Cd₂Pb₂As₃N (C2) | r²SCAN+rVV10 | bulk modulus B0: 60 GPa
BaZnB₂O₅ (C2) | r2SCAN | ρ: 4.27 g/cm^3 | formation energy with respect to competing phases: 9 meV atom⁻¹ | cohesive energy of the solid: 5.96 eV/atom
Tb2FeRuSi2 (P-4m2) | r²SCAN+rVV10 | volume per atom: 18.3 Å³/atom
calcium magnesium oxide (R-3m) | r2SCAN | shear modulus μ: 90 GPa | E-modulus: 221 GPa
LiMnVO4 (Cmcm), (100) surface | r²SCAN+U | E_surf: 0.71 J m⁻²
Rb₂US₄ (I4/mmm) | r²SCAN+rVV10 | ρ: 4.11 g/cm^3 | formation energy with respect to competing phases: 25 meV atom⁻¹ | cohesive energy of the solid: 4.34 eV/atom
Sr₂CuGeSi₂ (Fmmm) | PBEsol | ρ: 4.55 g/cm^3 | formation energy with respect to competing phases: 1 meV atom⁻¹ | DOS(EF): 0.18 per eV per atom
Sr2Pt2Ga (C2/c), (11-1) surface | the study of adsorption in BEEF-vdW (on RPBE's structures) | standard deviation of the hydrogen adsorption energy over the BEEF-vdW ensemble: 0.07 eV | BEEF-vdW ensemble spread in ΔE_ads(CO): 0.16 eV | BEEF-vdW ensemble uncertainty in the adsorption energy difference between H and CO: 0.14 eV
Ba₄MgAg₃ (Pmm2), neutral barium vacancy defect, Ba-rich conditions | r2SCAN | defect formation enthalpy ΔHf: 0.79 eV
K₃NbS₄ (Pnma) | r²SCAN+rVV10 | volume per atom: 28.6 Å³/atom
V₂₀Si₄C₇P (Cmm2) | r2SCAN | ρ: 5.96 g/cm^3 | formation energy with respect to competing phases: 43 meV atom⁻¹ | cohesive energy of the solid: 5.89 eV/atom | DOS(EF): 0.41 per eV per atom
gadolinium tantalate (P2/c) | r2SCAN | formation enthalpy: -3.51 eV/atom
(010)-oriented CeRhGa surface (Pnma) | r2SCAN | E_surf: 1.17 J m⁻²
(0001)-oriented Pt₂Au₃ surface (R-3m), slab: large | r2SCAN | energy of adsorption of CO (r²SCAN meta-GGA): -0.497 eV
(211)-oriented CaPd₄Sn₂ surface (P4₂/mnm) | r2SCAN | E_surf: 1.03 J m⁻²
(100)-oriented La₃AuCl₃ surface (I4₁32) | r2SCAN | adsorption energy of the undissociated CH₄ molecule with the r²SCAN meta-GGA: -0.23 eV